Computed values

At the harmonic transition-state theory on rev-vdW-DF2 level, the elementary step Al(N(CH3)2)2(C5H5)* → Al(N(CH3)2)2* + C5H5* over NiAl(110) with mixed Al/Ni termination (remark: this method missed its lab check on barriers) shows a log10 of the rate constant of the forward reaction in s⁻¹ at 200 °C of 5.9, a log10 of the rate constant of the forward reaction in s⁻¹ at 300 °C of 7.2, a log10 of the rate constant of the forward reaction in s⁻¹ at 400 °C of 8.2, a log10 of the backward rate constant in site⁻¹ s⁻¹ at 300 °C and unit coverages of 5.7 and a log10 of the reactive sticking probability at 300 °C of 0.0.
At the PBEsol level, the band of the scissor of NH2 bonded to Si (4 modes per cell) at the reacting site after the step Mo(CO)6 → Mo(CO)5* + CO on (0001) surface of β-Si3N4 bearing 6.0 NH2 and 6.0 NH per square nanometer (cell covering 1.5 square nanometres) (remark: not checked against measurements; the product may have lower forms) shows an IR intensity per cell with the field normal to the surface of 73 km/mol.
At the LAK on r2SCAN geometries level, an O atom (bonded to 2 Ga and 2 Zn; 2.83 Å from the defect) at interstitial H (charge -1; as H on metal; nearest metals Zn at 1.7 Å, Ga at 1.8 Å, Zn at 2.7 Å, Ga at 2.9 Å and Zn at 3.0 Å) in amorphous InGaZnO4 (a-InGaZnO4) (remark: such values missed their lab check; a learned potential made the glass; usually not the lowest form at this charge) shows a ¹⁷O quadrupolar coupling constant C_Q of 3.95 MHz.
According to rev-vdW-DF2//r2SCAN+rVV10, the reaction [C2H2N3]* + Ru(tmm)(CO)3 → [C2H2N3]Ru(tmm)(CO)2* + CO (Ru(tmm)(CO)3 = tricarbonyl(trimethylenemethane)ruthenium) at a full inhibitor layer of 1,2,4-triazole (bound by triazole → C2H2N3* + ½ H2; 5.6 per nm²) on bare TiN(100) (1.78 nm² cell) (remark: not checked against measurements) has a ΔE, separated reactants → adsorbed products of 0.20 eV and a ΔE_rxn (separated reactants → separated products) of 0.45 eV.
According to r2SCAN+rVV10//rev-vdW-DF2, SiI3 on Co/Si-terminated CoSi(100) with 7.7 preadsorbed O atoms/nm² (1.17 nm² of surface per periodic cell) (remark: the same calculation in rev-vdW-DF2 missed its lab check on clean surfaces; the surface itself rearranges; the layer rearranges into a lower form than its reference; an adsorbed state may be short-lived; the layer has a lower arrangement that the search missed; the slab's lower magnetic state isn't used) has an E_ads − E_ads(clean surface), positive if weaker of 0.02 eV.
At the r2SCAN+rVV10 level, N_O at the 180° domain wall on (100) in polar orthorhombic HfO2 (space group Pca2_1) (tetragonal mode preserved across the wall, polar layers in registry, charge state -1, defect at (0.25, 0.25, 0.25) in the nonpolar parent cell, 4-fold coordinated O site, one defect per 51 Å² of wall) (remark: not checked against measurements; the fixed cell favours places midway through a step; uncorrected for its images' field, which can attract the wall) shows a defect binding energy at the domain wall, where positive values favor binding of 0.103 eV.
According to r²SCAN, F on O's site in amorphous In-Ga-Zn oxide (In:Ga:Zn = 5:1:6) (at an O site originally bonded to Zn at 2.02 Å, Zn at 2.03 Å, In at 2.17 Å, In at 2.19 Å) (remark: a learned potential made the glass; not checked against measurements; one site in one model) has a ΔE_rxn of O vacancy filling (½F2 reference, charge 0 → +1, E_F = E_C, negative when favored) of -4.85 eV and a ΔE_rxn of O vacancy filling (½F2 reference, charge +2 → +1, E_F = E_C, negative when favored) of -4.02 eV.
According to r²SCAN, interstitial C in rhombohedral LaAlO3 [R-3c] (in the lowest form on its migration path) (remark: rough, as the host's stress is far from linear; a rival form or path lies close; depends on the cell's size; not checked against measurements) has a lowest principal value of the force dipole tensor at defect charge q = +4, Fermi level at the top of the valence band (positive when it dilates the crystal) of 15.9 eV, an intermediate principal value of the elastic dipole tensor (positive = expansive) for charge state +4, Fermi level at the VBM of 24.6 eV and a largest principal elastic dipole component, q = +4, Fermi level referenced to and set at the VBM (positive sign for lattice dilation) of 42.3 eV.
At the r2SCAN on r2SCAN+rVV10 geometries level, a C atom (in C6H18HfN3; bonded to 3 H and N; one of 6 alike) of the adsorbed product of the step Hf(NMe2)4 → Hf(NMe2)3* + NMe2* on bare GaAs(110) (coverage 0.74 per nm²) (remark: the product may have lower forms) shows a Bader effective charge of carbon in the ground state of 0.28 e, a Bader charge on C in the core-hole state, including the charge of the hole of -0.79 e, an extra electrons in the adsorbate's Bader volumes with the core hole relative to the ground state (overestimate of charge transfer) of 0.17 and a max–min spread in initial-state C 1s chemical shifts among like atoms of 0.39 eV.
At the r2SCAN+rVV10 level, the reaction C4H4N* + H* → pyrrole at a full inhibitor layer of pyrrole (bound by pyrrole + OH* → C4H4N* + H2O; 2.7 per nm²) on amorphous Al2O3 with 7.2 OH per nm² (1.11 nm² cell) (remark: this method missed its lab check on layers' densities and losses; one patch of a glass that a learned potential made; the slab has a lower form) shows a barrier height of 0.62 eV, a ΔE_rxn to the adsorbed products of -0.09 eV, an energy change of reaction, with the gaseous product released from the surface of 0.53 eV and a by-product desorption energy of 0.62 eV.
At the r2SCAN+rVV10 level, wurtzite ZnO with Ti replacing Zn at the 180° domain wall on (21-30) (kinked IDB*, kink spacing 2½ cells, migrating by kink motion, charge state +2, one defect per 89 Å² of wall) shows a shortest bond length of Ti at its most favourable position at the domain wall of 1.83 Å, a Bader charge of Ti at its most stable site at the domain wall of 2.23 e, a shortest bond length of Ti in the energetically favored domain of 1.84 Å and a Bader charge of Ti in its preferred domain of 2.23 e.
According to HSE06 on r2SCAN geometries, SnO2 (P42/mnm) at a substitutional Ce doping level of 8.6×10²⁰/cm³ (3.12% of Sn positions) (periodic charge-neutral doping, pristine r2SCAN lattice constants, SOC not included) (remark: not checked against measurements) has a doping-induced valence band edge shift (aligned at the host cores) of -0.004 eV, a fraction of spectral weight preserved at the valence band edge of 99 %, an atom-projected weight of Ce at the valence band edge E_V of 0.0 %, a shift of the conduction band minimum on doping, referenced to the host atomic cores of 0.184 eV, a spectral weight retained by the conduction band edge of 93 % and a percentage contribution of cerium to the conduction band minimum (CBM) of 0.3 %.
According to CCSD(T)//ωB97X-D3(BJ), cleavage of the B(NH3)–H bond in gas-phase BH(NH3) (remark: not checked against measurements; a ground state's spin is unsure; spin-contaminated) has a bond dissociation energy D_0 of 3.54 eV.
At the r2SCAN on HSE06 geometries level, a vacancy of Zr in ZrSiO4 [I41/amd] (charge -3, spin 1/2, about Cs symmetry, nucleus: O with 1 Si at 1.63 Å and 2 Zr at 2.13 to 2.32 Å, 2.86 Å from the atom with the most spin, mean of 2 alike) (remark: this charge is never the stable one; the state is in doubt; the sign means little, as η is near 1) shows a ¹⁷O C_Q of 2.66 MHz.
At the LAK ΔSCF on r2SCAN geometries level, an In atom (neighbours O at 2.10, 2.12, 2.13, 2.15, 2.33 and 2.51 Å; nearest metal Ga at 3.09 Å; 3.2 Å from the defect) at interstitial H (charge +1; as a hydroxyl; nearest metals Ga at 2.4 Å, In at 2.6 Å, In at 2.6 Å, In at 2.9 Å and Ga at 3.2 Å) in amorphous multicomponent oxide with In, Ga and Zn cations in a mole ratio of 4:1:1 (remark: not checked against measurements; a learned potential made the glass; without the cell's charged background, about 0.2 eV higher per unit of positive charge) shows an indium 3d core-level binding energy minus its mean value in the film without defects of 0.22 eV.
At the TASK on r2SCAN geometries level, the 3C polytype of SiC (F-43m) with phosphorus substituting for 6.25% of the silicon at a dopant density of 3.0×10²¹ cm⁻³ (periodic charge-neutral doping, pristine r2SCAN lattice constants, SOC not included) (remark: the same calculation in HSE06 missed its lab check) shows an E_F − E_V of 2.932 eV, an electron Drude effective mass of 0.395 m0 and a bare plasma frequency ω_p of 3.25 eV.
According to PBE0-D3(BJ)//ωB97X-D3(BJ), the gas-phase SnCl2···Al(CH3)3 adduct formed prior to ligand exchange to Sn(CH3)Cl and Al(CH3)2Cl (in the singlet electronic state) (remark: not checked against measurements) has a H_rel (298 K, separated reactants as zero) of -24.4 kJ/mol.
At the rev-vdW-DF2 level, the reaction MoO2Cl* → MoOCl* + O* on Mo/N-terminated β-Mo2N(001) (remark: this method missed its lab check) shows a reaction barrier measured from the adsorbed reactant of 0.97 eV.
According to rev-vdW-DF2, the Langmuir–Hinshelwood step cyclo[CCH(O)CH2CH2CCHCH2CH2](a) + O(a) → cyclo[CCH(O)CH2CH2CCHCH2CH](a) + OH(a) over Ir(111) has a C–H distance in the transition state, breaking bond of 1.42 Å, a d(H–O) at the transition state for the incipient bond of 1.47 Å, a magnitude of the imaginary vibrational wavenumber at the saddle point, slab kept rigid of 1305 cm^-1, a net Bader charge of the adsorbate at the transition state of -1.30 e and a ZPE correction to the forward barrier of -0.14 eV.
At the optB88-vdW//r2SCAN+rVV10 level, the reaction O-H* + PH2(tBu) → O-PH(tBu)* + H2 (PH2(tBu) = (tert-butyl)phosphine) on a-Si2N2O surface with 1.7 NH2 nm⁻², 3.4 OH nm⁻² and 3.4 NH nm⁻² (cell footprint 1.18 nm²) (remark: not checked against measurements; its edge-sharing tetrahedra may be unusually reactive; one patch of a glass that a learned potential made; the gaseous product is hardly bound there; the slab has a lower form) shows a ΔE, separated reactants → adsorbed products of -0.23 eV.
According to RPBE on rescaled r2SCAN geometries, a suspended 0.56 nm diameter [100]-oriented nanowire of MoSi2 [I4/mmm] (6 atoms/cell, cell formula Mo2Si4) (remark: partly reconstructed from the ideal cut) has a theoretical energy gap of 0.03 eV.
At the harmonic transition-state theory on rev-vdW-DF2 level, CH3C(O)NC* + O* → CH2C(O)NC* + OH* on Ni(111) (remark: this method missed its lab check on barriers) shows a log10 of the forward rate constant in site⁻¹ s⁻¹ at 200 °C and unit coverages of 0.4, a log10 of the forward rate constant in site⁻¹ s⁻¹ at 300 °C and unit coverages of 2.4, a log10 of the forward rate constant in site⁻¹ s⁻¹ at 400 °C and unit coverages of 3.9 and a log10 of the backward rate constant in site⁻¹ s⁻¹ at 300 °C and unit coverages of 10.9.
At the transition-state theory on RPBE//r2SCAN+rVV10 level, the etch step (*O)SiF3 + NH3(g) → *OH + SiF3(NH2)(g) (NH3 breaking the last Si-O back bond; once the site has reacted with 1 HF) on α-quartz SiO2(0001) surface with 9.7 geminal OH groups per nm² (computational cell spanning 1.44 nm² in the surface plane) (remark: r2SCAN+rVV10 missed its lab check on barriers; a higher saddle may lie on the way; the products lie above the transition state) shows a log10 of the forward rate per vacant site (s⁻¹) from the gas at a reactant partial pressure of 1 Torr and 250 °C of -4.3, a log10 of the forward rate per vacant site (s⁻¹) from the gas at a reactant partial pressure of 1 Torr and 600 °C of -1.6, a log10(k/s⁻¹) for barrier crossing from the adsorbed state at 25 °C of -6.2, a log10(k/s⁻¹) for barrier crossing from the adsorbed state at 250 °C of 1.6 and a log10(k/s⁻¹) for barrier crossing from the adsorbed state at 600 °C of 5.8.
According to r²SCAN, an H atom (neighbours In at 1.87 Å (which has 4 O), In at 1.88 Å (5 O); nearest O at 2.47 and 2.68 Å; H at 2.08 Å) at an O vacancy holding two H (charge 0; as two H on metals; the missing O was bonded to 3 In and 1 Ga; nearest metals Ga at 1.9 Å, In at 2.3 Å, In at 2.6 Å, In at 2.6 Å and Ga at 3.3 Å) in amorphous multicomponent oxide with In, Ga and Zn cations in a mole ratio of 2:1:2 (remark: such values missed their lab check, which had only other elements; a learned potential made the glass) has a ²H C_Q of 0.074 MHz and a η_Q of 0.04.
At the PBEsol (partly with r2SCAN force constants) + T-matrix and Boltzmann transport level, V_O in wurtzite BeO [P63mc] (uncharged defects, mean over crystal directions) (remark: the same calculation in r2SCAN missed its lab check; a lower structure may have been missed; this charge state may not be the stable one) shows a phononic thermal conductivity at 300 K with 1 × 10¹⁷ defects per cubic centimeter of 371 W/(m K), a phonon heat conductivity for 1 × 10¹⁸ defects per cubic centimetre at 300 K of 369 W/(m K), a lattice thermal conductivity κ_l (300 K, 1e19 defects/cm³) of 348 W/(m K), a κ_L at 300 K with 1 × 10²⁰ defects/cm³ of 243 W/(m K) and a κ_L at 300 K with 1 × 10²¹ defects/cm³ of 105 W/(m K).
According to a collision-limit estimate on PBE0-D3(BJ), the gas-phase reaction SnH3(OH) → SnH3 + OH (remark: not checked against measurements) has a log₁₀ of the upper-bound high-pressure-limit rate coefficient in s⁻¹ at 200 °C of -23.1, a log₁₀ of the upper-bound high-pressure-limit rate coefficient in s⁻¹ at 300 °C of -16.1 and a log₁₀ of the upper-bound high-pressure-limit rate coefficient in s⁻¹ at 400 °C of -11.2.
At the PBE0-D3(BJ)//ωB97X-D3(BJ) level, gaseous MoEtCl⁻ (sextet, rearranged, anion of: chloro(ethyl)molybdenum) shows an electronic energy gap (quartet minus sextet) of 0.51 eV.
At the HSE06 level, F on O's site in HfZrO4 [P21] (an ordered alloy, on the 2a site with 2 Zr + 1 Hf + 1 O neighbours at a mean 2.21 Å) shows a nearest-neighbour F–Zr distance, charge state +1 of 2.16 Å, a distance of the F atom from the lattice site, charge +1 of 0.05 Å, a nearest-neighbour F–Zr distance, charge state 0 of 2.21 Å, a distance of the F atom from the lattice site, charge 0 of 0.02 Å, a nearest-neighbour F–Zr distance, charge state -1 of 2.15 Å and a distance of the F atom from the lattice site, charge -1 of 0.57 Å.
At the PBEsol on r2SCAN+rVV10 geometries level, a short-circuited NiSi2(001)/HfO2(001)/NiSi2(001) capacitor with a ferroelectric Pca2_1 film and Si-terminated electrodes (monodomain ferroelectric 8 cation layers thick, NiSi2 (CaF2 structure) constrained to its in-plane lattice, abrupt interfaces, polarization with respect to Fm-3m fluorite) (remark: not checked against measurements; the electrode is strained by up to 6.7%; an electrode reconstructed) shows an out-of-plane electric field in the film (negative when opposite to the polarization) of -1.0 MV/cm.
At the scalar-relativistic PBE0 level, the Mo–Xe pair (neutral atoms, isolated) (vs. E_cm, classical scattering on the repulsive part of V(r), lowest state found) (remark: not checked against measurements) shows a σ_m at 100 eV of 5.77 Å², a σ_m at 300 eV of 3.61 Å², a σ_m at 1000 eV of 1.95 Å² and a σ_m at 3000 eV of 1.05 Å².
According to LAK on r2SCAN geometries, a Ga atom (bonded to 4 O at 1.82 to 1.87 Å) in amorphous In-Ga-Zn oxide (In:Ga:Zn = 3:1:1) (defect-free, quenched sample 3) (remark: such values missed their lab check; a learned potential made the glass) has a quadrupole interaction constant C_Q of the ⁷¹Ga nucleus of -11.5 MHz.
At the r2SCAN-D4//ωB97X-D3(BJ) level, the gas-phase ion-pair formation e⁻ + SiH2=NH → SiH2⁺ + NH⁻ + e⁻ (parent molecule: silanimine) (remark: not checked against measurements) shows a minimum energy thermochemically required for the reaction at 0 K of 13.28 eV.